Calculated properties

When an ordered monolayer of the carboxylic acid C13H23F3O2 (R-COOH → RCOO* + ½ H2, R = 12,12,12-trifluorododecyl) on bare (111)-oriented silver surface (3.97 molecules/nm², 2 per cell) is calculated with rev-vdW-DF2 (remark: not checked against measurements), the energy of reaction per attached molecule starting from the unfunctionalised substrate and the gas (negative if downhill) is -1.21 eV, the reaction energy per unit area relative to the uncoated surface and gas-phase molecules (negative = favorable) is -4.8 eV/nm² and the bare-surface work function Φ0 is 4.80 eV. When an ordered monolayer of the thiol C4H10S (R-SH → RS* + H*, R = butyl, H* on a surface anion) on bare AlN(10-10) (2.59 molecules per nm², 2 per cell) is calculated with r²SCAN+rVV10 on rev-vdW-DF2 geometries (remark: not checked against measurements), the energy of reaction per attached molecule starting from the unfunctionalised substrate and the gas (negative if downhill) is -3.46 eV. We ran r²SCAN+rVV10 on rev-vdW-DF2 geometries on an ordered monolayer of the thiol C2H6S (R-SH → RS* + ½ H2, R = ethyl) on bare Al(111) (3.63 molecules per nm², 1 per cell) (remark: not checked against measurements; a thicker slab binds a little more weakly) and found that its energy of reaction per attached molecule starting from the unfunctionalised substrate and the gas (negative if downhill) is -1.28 eV. When an ordered monolayer of the thiol C8H18S (R-SH → RS* + H*, R = octyl, H* on a surface anion) on unmodified MgO (100) surface (3.25 molecules/nm², 2 per cell) is calculated with r²SCAN+rVV10 on rev-vdW-DF2 geometries (remark: not checked against measurements; protons moved, so the layer isn't quite the equation's product), the energy of reaction per attached molecule starting from the unfunctionalised substrate and the gas (negative if downhill) is -1.23 eV. When an ordered monolayer of the alkyne C6H10 (C-H* + R-C≡CH → C-CH=CHR*, R = butyl) on diamond(111):H at full coverage (one H per topmost C atom) (5.21 molecules/nm², 2 per cell) is calculated with BEEF-vdW on rev-vdW-DF2 geometries (remark: not checked against measurements), the energy of reaction per attached molecule starting from the unfunctionalised substrate and the gas (negative if downhill) is -1.11 eV. We ran r²SCAN+rVV10 on rev-vdW-DF2 geometries on an ordered monolayer of the thiol C10H5F17S (R-SH → RS* + ½ H2, R = 1H,1H,2H,2H-perfluorodecyl) on bare CoSi2(111), ending in a Si-Co-Si trilayer (2.34 molecules/nm², 2 per cell) (remark: not checked against measurements) and found that its energy of reaction per attached molecule starting from the unfunctionalised substrate and the gas (negative if downhill) is -2.37 eV and its bare-surface work function Φ0 is 5.34 eV. We ran BEEF-vdW on rev-vdW-DF2 geometries on an ordered monolayer of the thiol C10H5F17S (R-SH → RS* + H*, R = 1H,1H,2H,2H-perfluorodecyl, H* on a surface anion) on bare tetragonal SrTiO3(001), SrO-ended (1.65 molecules/nm², 1 per cell) (remark: not checked against measurements) and found that its energy of reaction per attached molecule starting from the unfunctionalised substrate and the gas (negative if downhill) is -2.24 eV. When an ordered monolayer of the amine C6H7N (R-NH2 → RNH2*, R = phenyl) on bare La2O3(0001) in its hexagonal polymorph (4.99 molecules/nm², 2 per cell) is calculated with BEEF-vdW on rev-vdW-DF2 geometries (remark: not checked against measurements), the energy of reaction per attached molecule starting from the unfunctionalised substrate and the gas (negative if downhill) is -0.45 eV. When an ordered monolayer of the phosphonic acid C10H6F17O3P (R-PO(OH)2 → RPO3H* + H*, R = 1H,1H,2H,2H-perfluorodecyl, H* on a surface anion) on bare monoclinic ZrO2(001) (2.48 molecules per nm², 2 per cell) is calculated with r²SCAN+rVV10 on rev-vdW-DF2 geometries (remark: not checked against measurements; the surface may rebuild to a lower form; protons moved, so the layer isn't quite the equation's product; includes a rearrangement of the surface), the energy of reaction per attached molecule starting from the unfunctionalised substrate and the gas (negative if downhill) is -4.89 eV. When an ordered monolayer of the phosphonic acid C11H26NO3P (R-PO(OH)2 → RPO3H* + H*, R = 11-aminoundecyl, H* on a surface anion) on pristine (110) surface of rutile TiO2 (5.23 molecules/nm², 2 per cell) is calculated with BEEF-vdW on rev-vdW-DF2 geometries (remark: not checked against measurements; sensitive to the slab's thickness; not every molecule is bonded to the surface; protons moved, so the layer isn't quite the equation's product), the energy of reaction per attached molecule starting from the unfunctionalised substrate and the gas (negative if downhill) is -1.96 eV. We ran r²SCAN+rVV10 on rev-vdW-DF2 geometries on an ordered monolayer of the silanetriol C12H12O3Si (O-H* + R-Si(OH)3 → O-Si(OH)2R* + H2O, R = biphenyl-4-yl) on hexagonal 4H-SiC(0001) with one OH per top-layer Si (3.49 molecules/nm², 2 per cell) (remark: not checked against measurements; on the hexagonally stacked one of this polytype's two terraces; the silanes aren't cross-linked) and found that its energy of reaction per attached molecule starting from the unfunctionalised substrate and the gas (negative if downhill) is -1.03 eV. When an ordered monolayer of the amine C4H11N (R-NH2 → RNH2*, R = butyl) on bare Pd(111) (3.81 molecules per nm², 1 per cell) is calculated with rev-vdW-DF2 (remark: not checked against measurements; r2SCAN+rVV10's magnetism here may be an artefact), the energy of reaction per attached molecule starting from the unfunctionalised substrate and the gas (negative if downhill) is -1.25 eV, the reaction energy per unit area relative to the uncoated surface and gas-phase molecules (negative = favorable) is -4.8 eV/nm² and the bare-surface work function Φ0 is 5.60 eV.